First-principles data

PBE+D3(BJ) run on BiSbS2I2 in Pmc2_1, two-dimensional crystal, layer number N = 1 finished: average nearest-neighbor distance ⟨d_NN⟩ = 2.751 Å, vertical height h between the lowest and highest atoms = 11.15 Å, a-axis length = 4.116 Å, b lattice parameter = 8.764 Å
PBE+D3(BJ) run on La2PI2 in P-3m1, two-dimensional crystal, 3L finished: average nearest-neighbor distance ⟨d_NN⟩ = 3.073 Å, vertical height h between the lowest and highest atoms = 29.11 Å, average layer-to-layer distance = 10.81 Å
PBEsol run on MgLa3(111) in Pm-3m, 11.6 Å thick film finished: average nearest-neighbor distance ⟨d_NN⟩ = 3.433 Å, height difference between the highest and lowest nuclei in the film = 8.652 Å, shortest interatomic distance = 3.427 Å
PBE run on YNi2Si2 in I4/mmm, (100) surface, 7.9 Å film finished: average nearest-neighbor distance ⟨d_NN⟩ = 2.395 Å, height difference between the highest and lowest nuclei in the film = 6.229 Å, shortest interatomic distance = 2.235 Å